When an intermediate of the gas-phase silylation Ir(CH2CHCHCH2)Cp + SiH4 → Ir(CH2CHCHCH2)(SiH3) + CpH (singlet spin state, its reacting bonds limited to the old iridium–carbon and the new iridium–silicon) is calculated with ωB97X-D3(BJ), the length of the Ir–C bond that is cleaved in the reaction is 2.18 Å, the Mayer bond order of the reaction's scissile Ir–C bond is 1.90, the length of the H–Si bond that is cleaved in the reaction is 2.34 Å, the Mayer bond order of the reaction's scissile H–Si bond is 0.15, the r_Ir–Si (bond formed during the reaction) is 2.33 Å and the Mayer bond order (MBO) of the Ir–Si bond created during the reaction is 0.92.
When the product complex of the gas-phase protolysis Ir(EtCp)(chd) + HI → Ir(chd)I + EtCpH (singlet; EtCpH: 1-ethylcyclopentadiene, chd: 1,3-cyclohexadiene) is calculated with ωB97X-D3(BJ), the length of the Ir–C bond that is cleaved in the reaction is 2.14 Å, the Mayer bond order of the reaction's scissile Ir–C bond is 2.13, the length of the H–I bond that is cleaved in the reaction is 2.76 Å, the Mayer bond order of the reaction's scissile H–I bond is 0.00, the r_Ir–I (bond formed during the reaction) is 2.66 Å and the Mayer bond order (MBO) of the Ir–I bond created during the reaction is 0.77.
We ran ωB97X-D3(BJ) on the reactant complex of the gas-phase protolysis Ir(MeCp)(cod) + HCl → Ir(cod)Cl + MeCpH (singlet; MeCpH: 1-methylcyclopentadiene, cod: 1,5-cyclooctadiene) and found that its length of the Ir–C bond that is cleaved in the reaction is 2.19 Å, its Mayer bond order of the reaction's scissile Ir–C bond is 1.96, its length of the H–Cl bond that is cleaved in the reaction is 1.31 Å, its Mayer bond order of the reaction's scissile H–Cl bond is 0.87, its r_Ir–Cl (bond formed during the reaction) is 3.80 Å and its Mayer bond order (MBO) of the Ir–Cl bond created during the reaction is 0.04.
When gaseous IrMe (name: methyliridium) is calculated with ωB97X-D3(BJ), the R_Ir–C is 1.993 Å.
We ran ωB97X-D3(BJ) on the product complex of the gas-phase ligand exchange Ir(MeCp)(chd) + Al(CH3)3 → Ir(CH3)(chd) + Al(MeCp)(CH3)2 (singlet; chd: 1,3-cyclohexadiene) and found that its length of the Ir–C bond that is cleaved in the reaction is 2.29 Å, its Mayer bond order of the reaction's scissile Ir–C bond is 0.88, its length of the Al–C bond that is cleaved in the reaction is 2.78 Å, its Mayer bond order of the reaction's scissile Al–C bond is 0.12, its r_Ir–C (bond formed during the reaction) is 2.08 Å and its Mayer bond order (MBO) of the Ir–C bond created during the reaction is 0.96.
We ran ωB97X-D3(BJ) on the gas-phase Ir(CH2CHCH2)(CO)3···AlCl3 adduct formed prior to ligand exchange to IrCl(CO)3 and Al(CH2CHCH2)Cl2 (calculated as a singlet) and found that its length of the Ir–C bond that is cleaved in the reaction is 2.17 Å, its Mayer bond order of the reaction's scissile Ir–C bond is 1.78, its length of the Al–Cl bond that is cleaved in the reaction is 2.13 Å, its Mayer bond order of the reaction's scissile Al–Cl bond is 1.11, its r_Ir–Cl (bond formed during the reaction) is 3.81 Å and its Mayer bond order (MBO) of the Ir–Cl bond created during the reaction is 0.00.